formula; space group; system; method; work function [eV]
dihafnium nitride; P-3m1, no. 164; (01-12) slab; r2SCAN; 3.05